* Mo6Ni7 (space group R-3m), (10-11) facet, thickness t = 12.1 Å: LDA N(E) within ~0.2 eV of EF 1.290 states/eV per atom
* AgHS (space group Aem2): r2SCAN+D3(BJ) (remark: doubtful) harmonic mean of the directional hole effective masses 0.511 m_0
* ReO3-type CaZrF6, (110) facet, thickness t = 12.0 Å: LDA ionization potential (IP) 9.06 eV
* Fe2IrAl3 (space group P4/mmm): PBEsol elastic stiffness coefficient c13 144.1 GPa, elastic stiffness coefficient c33 340.9 GPa, elastic stiffness coefficient c44 148.2 GPa, largest atomic spin magnetic moment 0.641 μB, Poisson's ratio from the Hill-averaged bulk and shear moduli 0.248, polycrystalline longitudinal sound velocity 6.544 km s⁻¹
* Sc3Ru2Ni (space group P4/mmm), neutral hydrogen in an interstitial position, simulation box of 24 atoms: v2-sregTM N(E) within ~0.4 eV of EF 0.452 states/eV per atom
* Y5CuTe4 (space group I4/m), (110) surface, 13.4 Å film: r2SCAN+SOC E_vac − EF 3.41 eV
* Cs2AgCuO4 (space group Amm2), (010) facet, thickness t = 7.8 Å: PBEsol+DMFT calculated bandgap 1.20 eV
* CaScSe2 (space group P4/nmm), (100) surface, 7.9 Å film: PBEsol E_vac − EF 2.90 eV
* WNi2 (space group Immm), neutral W vacancy, 27-atom cell: r2SCAN+rVV10 N(E) within ~0.4 eV of EF 0.650 states/eV per atom
* Ga5Al2As6Sb (space group R3m), neutral Sb interstitial, 42-atom cell: r2SCAN maximum host-atom displacement Δr_max 1.466 Å
* Pb2Sn2SeTe3 (space group P1), antimony replacing selenium, 1 in every 4 substituted: r2SCAN (remark: doubtful: it includes the strain energy of another functional's geometry) substitution energy 1.31 eV
* TiRhCoZn (space group F-43m), (110) facet, thickness t = 10.4 Å: HSE06 calculated bandgap 0.00 eV
* Ca3Al2Ge4 (space group C2/m), (010) facet, thickness t = 4.1 Å: PBEsol E_vac − EF 3.64 eV
* CdMg4ZnO6 (space group Cm): MACE-MPA-0+D3(BJ) (machine-learned potential) S-wave velocity of the polycrystalline material 3.037 km s⁻¹, elastic Debye temperature θD 437.6 K
* K2NiF4-type Sr2RuO4, (001) facet, thickness t = 6.3 Å: r2SCAN surface energy σ 0.80 J/m²
* AuSb2F12 (space group P-1): rev-vdW-DF2 mean atomic volume 14.7 Å³/atom
* Cd3Zn2SeTe4 (space group Imm2), (010) facet, thickness t = 8.8 Å: PBEsol electron affinity 3.95 eV
* In4NAs3 (space group Amm2), neutral indium vacancy (next to 2 N), 32-atom simulation cell, with respect to the elemental phases: PET-OMAD-S (machine-learned potential) formation energy 2.45 eV
* SiGe2N4 (space group P21/m), (010) surface, 6.0 Å film: PBEsol electron affinity 4.88 eV
* TaVN (space group P3m1): PET-OMat-S (machine-learned potential) lowest ω_opt(Γ) (< 0 if imaginary) 127.5 cm⁻¹
* Hf4CN (space group I41md), (100) surface, 3.8 Å film: HSE06 E_vac − EF 3.78 eV
* Mg3CuAl3Ge2 (space group P-62m), (10-10) surface, 5.8 Å film: r2SCAN (remark: doubtful) E_vac − EF 4.20 eV
* Ca2Pd4AgSb3 (space group P-4m2), In substituting for Pd (site 1 of 3), 25% In: r2SCAN N(E) within ~0.4 eV of EF 0.325 states/eV per atom
* BaMgF4 (space group Cmcm), (010) surface, 14.4 Å film: r2SCAN electron affinity 1.02 eV